First-principles data

Within r2SCAN+rVV10, Mo(CO)6 adsorbate on a clean amorphous InGaZnO4 substrate (molecularly adsorbed at 0.86 per nm²) (remark: one small patch, and a learned potential made the glass) is found to have an E_def(surface) of 0.06 eV, an adsorbate preparation energy of 0.06 eV, an interaction energy of the deformed adsorbate and surface of -1.18 eV and a ΔEc,nl on adsorption (nonlocal dispersion term) of -0.54 eV.
the gas-phase reaction SiH3(NMe2) + HF → SiH3F + HNMe2 was studied in transition-state theory on ωB97M(2)//PBE0-D3(BJ) (remark: not checked against measurements; the barrier from the reactants' complex may be much higher), where its lg(k′/s⁻¹) at 200 °C and 100 Pa coreactant partial pressure, pseudo-first-order equals 1.3, its lg(k′/s⁻¹) at 300 °C and 100 Pa coreactant partial pressure, pseudo-first-order equals 1.4 and its lg(k′/s⁻¹) at 400 °C and 100 Pa coreactant partial pressure, pseudo-first-order equals 1.5.
the reaction cyclo[CH(O)CH2CH2CHCHCH]* → cyclo[CH(O)CH2CHCHCHCH]* + H* on Rh(111) was studied in harmonic transition-state theory on optB88-vdW//rev-vdW-DF2 (remark: the same calculation in rev-vdW-DF2 missed its lab check on barriers), where its log10 of the rate constant of the forward reaction in s⁻¹ at 200 °C equals 7.7, its log10 of the rate constant of the forward reaction in s⁻¹ at 300 °C equals 8.6, its log10 of the rate constant of the forward reaction in s⁻¹ at 400 °C equals 9.3 and its log10 of the reverse rate coefficient in s⁻¹ per surface site at 300 °C, for unit coverages of the reacting species equals 7.1.
Within r2SCAN+rVV10, SiMe3(OMe) adsorbed on bare NiAl(110) (molecularly adsorbed at 1.08 per nm²) is found to have a total Bader charge summed over the adsorbate atoms, net of nuclear charge of -0.15 e and a work function change upon adsorption of -1.39 eV.